Calculated properties

In-Ga-Zn oxide (amorphous, 1:3:6 metal atomic ratio), O atom (bonded to 1 Ga and 3 Zn at 1.90 to 2.12 Å), defect-free, quenched sample 7 by r²SCAN with semicore states (remark: such values missed their lab check; a learned potential made the glass) → NQCC C_Q for ¹⁷O 1.28 MHz
amorphous form of Ga<sub>2</sub>O<sub>3</sub>, O atom (bonded to 3 Ga; 3.05 Å from the defect) at interstitial H (charge -1; as a hydroxyl; nearest metals Ga at 2.4 Å, Ga at 2.4 Å, Ga at 2.9 Å, Ga at 3.3 Å and Ga at 3.4 Å) by LAK on r²SCAN geometries (remark: such values missed their lab check; a learned potential made the glass; metals trap two of the electrons; includes a lasting rearrangement of the glass) → NQCC C_Q for ¹⁷O 5.18 MHz
α-Al<sub>2</sub>O<sub>3</sub> (space group R-3c, #167), As<sub>Al</sub> defect, net spin 1 μB at charge -3 and 0 μB at charge -4, in a metastable form at charge -4 by DFT (r2SCAN) (remark: one charge is never the lowest (negative U); an unsure charge correction; this method missed its lab check) → (3-/4-) thermodynamic transition level above the valence band edge 6.68 eV, (3-/4-) thermodynamic transition level below the conduction band edge 0.47 eV
aqueous reaction C2H8O2Si2 (SMILES C[Si]1(C)O[SiH2]O1) + H3PO4 → Si(CH3)2(OSiH2OH)(OP(O)(OH)2), undissociated molecules at 1 mol/L in pure water, no explicit solvent by ωB97M-V/SMD//B3LYP-D4 (remark: checked against only a few measurements) → free energy of reaction ΔG<sub>r</sub> (T = 25 °C) -86.4 kJ/mol, ΔE<sub>rxn</sub> (electronic) -136.3 kJ/mol
amorphous In-Ga-Zn oxide (In:Ga:Zn = 3:2:1), O atom (neighbours Ga at 1.84 Å (which has 4 O), Ga at 1.88 Å (4 O), Zn at 2.00 Å (5 O)), defect-free, quenched sample 8 by HSE06 ΔSCF on r²SCAN geometries (remark: not checked against measurements; a learned potential made the glass) → ΔBE(O 1s) relative to the O mean in the defect-free film 0.25 eV
charge-compensated Zn-doped tetragonal Hf<sub>0.5</sub>Zr<sub>0.5</sub>O<sub>2</sub> (P42/nmc) with Zn on 3.12% of cation sites and vacancies on 1.56% of O sites, clamped to the polar phase's (111) plane at 0% biaxial strain, in its own lowest orientation, one quasi-random Zr16Hf15ZnO63 cell by DFT-LDA (remark: the same calculation in r2SCAN+rVV10 missed its lab check) → ΔE vs. polar Pca21 film 21.0 meV per formula unit
a free-standing (111) film of 6 cation layers cut from monoclinic (P21/c) ZrO2, bare, doped with 2 Al for Zr and 1 O vacancy per 49 Å² cell, dopants in the second cation layer by r²SCAN on r²SCAN+rVV10 geometries (remark: not checked against measurements) → solution energy E<sub>sol</sub> with respect to α-alumina and monoclinic ZrO<sub>2</sub> 1.045 eV per Al, ΔE<sub>vac</sub>(doped) − ΔE<sub>vac</sub>(undoped) with ΔE<sub>vac</sub> taken as dopant-side face minus far face -0.16 eV
gaseous GeH2(NMe2)2, name: bis(dimethylamino)germane by G0W0@ωB97X-D3(BJ)//ωB97X-D3(BJ) → binding energy of occupied level 7, counted from the highest, with levels of like energy grouped 13.8 eV, binding energy of occupied level 8, counted from the highest, with levels of like energy grouped 14.7 eV, binding energy of occupied level 9, counted from the highest, with levels of like energy grouped 15.1 eV, binding energy of occupied level 10, counted from the highest, with levels of like energy grouped 15.5 eV, binding energy of occupied level 11, counted from the highest, with levels of like energy grouped 15.8 eV, binding energy of occupied level 12, counted from the highest, with levels of like energy grouped 17.8 eV